Computed values

HfZrO₄ [Pc], H–vacancy defect pair (Hᵢ–V_O), polar orthorhombic phase, Hf and Zr in alternate (001) planes, charge +1, on the O site with 2 Hf at 2.04 to 2.14 Å and 1 Zr at 2.17 Å, atom: Zr with 6 O at 2.03 to 2.23 Å and 1 H at 2.26 Å, 2.3 Å from the defect by r2SCAN ΔSCF (remark: such values missed their lab check, which had only other elements; the H fills the vacancy) → core-level Zr 3d binding-energy shift (relative to the perfect crystal) 0.15 eV, initial-state part of the Zr 3d shift (relative to the perfect crystal) 0.21 eV, final-state (screening) part of the Zr 3d shift (relative to the perfect crystal) -0.06 eV
monoclinic ZrO₂, N–Cl defect pair (N_O–Cl_O), charge 0, on the O site with 3 Zr at 2.05 to 2.16 Å and the O site with 4 Zr at 2.15 to 2.27 Å, atom: Zr with 5 O at 2.05 to 2.21 Å, 1 N at 2.12 Å and 1 Cl at 2.44 Å, 2.1 Å from the defect by PBEsol ΔSCF on r2SCAN geometries (remark: such values missed their lab check, which had only other elements) → core-level Zr 3d binding-energy shift (relative to the perfect crystal) -0.43 eV
orthorhombic Hf0.5Zr0.5O2(100) on amorphous SiO2, Zr atom (bonded to 6 O at 2.08 to 2.56 Å; 1.7 Å from the defect's centre; 6.3 Å into the orthorhombic Hf0.5Zr0.5O2 from the interface) at an O vacancy (charge -2; 5.7 Å into the orthorhombic Hf0.5Zr0.5O2 from the interface) in a stack by r2SCAN ΔSCF on HSE06 geometries (remark: atoms' shifts narrowly missed their lab check; one small model of the interface; the alloy is an ordered stand-in) → core-level Zr 3d binding-energy shift (relative to the mean line inside the orthorhombic Hf0.5Zr0.5O2 without the defect) -2.31 eV